BiRh6Mg5 (space group C2/m, No. 12), neutral magnesium-on-rhodium antisite defect (Mg_Rh) (8-fold site), supercell of 36 atoms
functional: HSE06
electronic DOS in a window of about ±0.4 eV centered on the Fermi energy: 0.212 states/eV per atom

Zr3Fe (space group Cmcm), Ru substituting for Fe, 1 in 6
functional: MS1
electronic DOS in a window of about ±0.4 eV centered on the Fermi energy: 1.204 states/eV per atom

FeMo4Nb5 (space group P4/mmm, No. 123), (110) face, 9.0 Å thick layer
functional: r²SCAN
remark: doubtful
electronic DOS in a window of about ±0.2 eV centered on the Fermi energy: 0.767 states/eV per atom

Sn3Sc3Si2 (space group P-62m, No. 189)
functional: PBEsol
volume: 20.5 Å^3/atom

In4ScN5 (space group Cm, No. 8), indium-site tin (Sn_In) (site 4 of 4), 1/12 substitution
functional: PET-OMat-S+D3(BJ) (machine-learned potential)
substitution energy E_sub: -0.15 eV

beta-PbO2, (001) face, 6.8 Å thick layer
functional: r²SCAN
avg. NN distance r_NN: 2.090 Å
film thickness t from the outermost nuclear positions: 5.421 Å
closest atom–atom distance: 2.052 Å

SnGeSeTe (space group Cc, No. 9)
functional: PBEsol
volume: 27.0 Å^3/atom

Ga2CuIr2FeHf2 (space group P-4m2, No. 115), hafnium-site zirconium (Zr_Hf), 25% Zr-doped
functional: HSE06
electronic DOS in a window of about ±0.4 eV centered on the Fermi energy: 0.353 states/eV per atom
spin polarisation in the vicinity of the Fermi level: 34.25 %
net spin magnetisation per cell: 4.729 μ_B
highest spin magnetic moment among all atomic sites: 2.798 μ_B

NbTaK2O6 (space group Imm2, No. 44)
functional: optB88-vdW
CBM effective mass: 0.44 m_0

NiCo3B4 (space group Cm, No. 8)
functional: SevenNet-l3i5 (machine-learned potential)
E_form: -0.35 eV atom⁻¹

HfSeH2 (space group R-3m, No. 166), neutral hafnium vacancy (V_Hf), supercell of 32 atoms
functional: r2SCAN+D3(BJ)
mean radial shift ⟨Δr⟩ of the defect's first neighbours (negative if inward): 0.081 Å
greatest distance moved by any host atom: 0.571 Å

Li3As (space group P6_3/mmc, No. 194), (0001) face, 15.6 Å thick layer
functional: PBEsol
ionization energy: 2.96 eV

SnAgNaBeSe4 (space group I-4, No. 82)
functional: PET-OMAD-S (machine-learned potential)
incompressibility: 46 GPa

AlB2-type ZrB2, (10-11) face, 6.5 Å thick layer
functional: r²SCAN
γ_surf: 2.92 J m⁻²

ReMoS4, free-standing 2D crystal
functional: LDA
conduction band minimum below the vacuum level: 4.58 eV

Mn2BaAs2O (space group P4/mmm, No. 123), neutral arsenic vacancy (V_As), 24-atom supercell, referenced to the pure elements
functional: PBEsol
defect formation energy: 1.10 eV